Simulation summary

Task: estimate the DFT-LDA result for Ge4 Si3 Sn1 in P3m1 (remark: doubtful: it includes the strain energy of another functional's geometry).
Answer: heat of formation 0.1 eV per atom

Q: What does DFT (r2SCAN) give for Ta2Al3C4 in P63/mmc?
A: The heat of formation is -0.4 eV per atom.

Task: estimate the PBE+D3(BJ) result for Ge3Si3N8 in R-3m (remark: doubtful: it includes the strain energy of another functional's geometry).
Answer: heat of formation -0.7 eV per atom

Task: estimate the PET-MAD-S 1.6 (machine-learned potential) result for N4 Nb1 Ta1 Ti2 in P2/m.
Answer: heat of formation -1.6 eV per atom

Q: What does MS2 give for Fe2 Mn1 Pt9 in P4/mmm (remark: doubtful: it includes the strain energy of another functional's geometry)?
A: The heat of formation is -0.3 eV per atom.

Q: What does PET-OMat-S (machine-learned potential) give for Al3 As2 In1 P1 Sb1 in Amm2?
A: The heat of formation is -0.3 eV per atom.

Task: estimate the DFT (PBEsol) result for Be4 Cd1 S1 Se4 in Imm2.
Answer: heat of formation -0.8 eV per atom

Task: estimate the AM05 result for Mg2CuZnO4 in P4mm (remark: doubtful: it includes the strain energy of another functional's geometry).
Answer: heat of formation -1.8 eV per atom

Task: estimate the PET-OMat-S (machine-learned potential) result for C4 Ge1 in R3m.
Answer: heat of formation 0.8 eV per atom

Task: estimate the SevenNet-0 (machine-learned potential) result for antiperovskite Li3OF in Pm-3m.
Answer: heat of formation -2.1 eV per atom

Q: What does PW91 give for zirconium silicate (ZrSiO4) in Cmmm?
A: The heat of formation is -2.9 eV per atom.
In experiments on ZrSiO4 (zircon, I41/amd), the formation enthalpy is -2035.5 kJ/mol (298 K, drop solution calorimetry).

Q: What does DFT (PBEsol) give for Ge2 Hf1 Si6 W3 in Cm?
A: The heat of formation is -0.3 eV per atom.

Task: estimate the DFT (PBE) result for GaAlN2 in P3m1.
Answer: heat of formation -0.9 eV per atom

Task: estimate the MACE-MPA-0 (machine-learned potential) result for Co4 Nb1 Ti1 in F-43m.
Answer: heat of formation -0.2 eV per atom

Q: What does DFT-LDA give for dicobalt silicide (Co2Si) in Fm-3m?
A: The heat of formation is -0.3 eV per atom.
Measurements on Co2Si (Pnma) find a formation enthalpy of -27.6 kcal/mol (298 K, listed as formation energy).

Task: estimate the PBE+U result for Cr8 K1 O13 in R-3.
Answer: heat of formation -2.2 eV per atom